Computed values

[RPBE] Li2MgPb [P63/mmc]: energy of formation = -0.22 eV per atom
[PBE] Sn2GeSi5 [R3m], As substituting for Si (site 5 of 5), 1 in 20: substitution energy = 0.19 eV